With HSE06+BSE, we obtain for C2H6Zn (P21/c) a binding energy Eb of the lowest-energy direct exciton of 1.290 eV, a lowest optically allowed excitonic transition energy of 4.472 eV and an index of refraction n at a wavelength of 589 nm accounting for electron-hole attraction of 1.885. Calculations on CsScZnF6 (P312, No. 149) with HSE06+BSE yield a binding energy Eb of the lowest-energy direct exciton of 2.497 eV, a lowest optically allowed excitonic transition energy of 5.374 eV and an index of refraction n at a wavelength of 589 nm accounting for electron-hole attraction of 1.508.